According to r2SCAN+rVV10, the Pd2Pt(102) surface in Pnma has a surface energy of 2.05 J/m². According to DFT-r2SCAN, the CsSbO3(001) surface in C2/m has a surface energy of 0.35 J/m². At the DFT-r2SCAN level, the CaIn4Sn4(301) surface in I4/mmm shows a surface energy of 0.37 J/m². At the DFT-r2SCAN level, the Tl2Mg2O5(21-30) surface in P63/mmc shows a surface energy of 0.77 J/m². According to DFT-r2SCAN, the TlBa2PbTi2Nb2O12(102) surface in P-4m2 has a surface energy of 1.04 J/m². According to r2SCAN+rVV10, the CsKAs(0001) surface in P63/mmc has a surface energy of 0.14 J/m². At the r2SCAN+rVV10 level, the Zn4Sb2Te3(011) surface in P2221 shows a surface energy of 0.46 J/m². According to r2SCAN+rVV10, the ThCu5Sn(102) surface in Pnma has a surface energy of 1.78 J/m². At the r2SCAN+rVV10 level, the Cd2GaSbS2(010) surface in Cmc21 shows a surface energy of 0.53 J/m². According to DFT-r2SCAN, the Dy2IrAu(110) surface in Fm-3m has a surface energy of 1.14 J/m². At the DFT-r2SCAN level, the (21-30) surface of SrSn3O4 in P-62c shows a surface energy of 0.46 J/m². At the DFT-r2SCAN level, the (100) surface of LiCaO in P42/mmc (remark: perhaps lowered by a distortion) shows a surface energy of 0.36 J/m². According to DFT-r2SCAN, the Pb2BiIn3S8(201) surface in C2/m has a surface energy of 0.23 J/m². At the DFT-r2SCAN level, the IrBe(10-10) surface in P-6m2 shows a surface energy of 2.57 J/m². At the r2SCAN+rVV10 level, the (100) surface of NbRe5Te8 in P1 (remark: may be polar) shows a surface energy of 0.40 J/m². According to DFT-r2SCAN, the NdCu2BS4(10-10) surface in P3121 has a surface energy of 0.62 J/m². At the DFT-r2SCAN level, the BaGa2SnO6(001) surface in C2/m shows a surface energy of 0.83 J/m². At the DFT-r2SCAN level, the (110) surface of Cs2Sn2S3 in I213 shows a surface energy of 0.21 J/m². At the DFT-r2SCAN level, the BaSr2SbN(11-23) surface in P63/mmc (remark: may be polar) shows a surface energy of 0.75 J/m². At the DFT-r2SCAN level, the (11-2) surface of Ca2LaTaO6 in P-1 shows a surface energy of 1.16 J/m². At the DFT-r2SCAN level, the FeCoNi2(100) surface in P4/mmm shows a surface energy of 2.59 J/m². At the DFT-r2SCAN level, the Ca9Hg11O20(100) surface in P-1 shows a surface energy of 0.71 J/m². According to DFT-r2SCAN, the (110) facet of lithium cesium molybdate (CsLiMoO4) in F-43m has a surface energy of 0.32 J/m². At the DFT-r2SCAN level, the (0001) facet of lithium niobite (LiNbO2) (remark: may be polar) shows a surface energy of 2.28 J/m². According to r2SCAN+U, the (100) surface of Bi25FeO39 in P1 has a surface energy of 0.53 J/m². At the r2SCAN+rVV10 level, the rocksalt tin monotelluride(111) surface shows a surface energy of 0.39 J/m². At the DFT-r2SCAN level, the Ca2OCl2(110) surface in Ibam shows a surface energy of 0.45 J/m². According to DFT-PBEsol, the ScTiOs2(111) surface in Fm-3m has a surface energy of 2.85 J/m². At the r2SCAN+rVV10 level, the Mg3Nb6O11(0001) surface in P-3m1 shows a surface energy of 1.80 J/m². According to DFT-r2SCAN, the Na4MgN(103) surface in P4/nmm has a surface energy of 0.29 J/m². At the DFT-r2SCAN level, the Li5SiSb4(121) surface in P4/m shows a surface energy of 0.36 J/m². According to r2SCAN+rVV10, the (20-1) surface of Cs2CdGeTe4 in C2 has a surface energy of 0.14 J/m².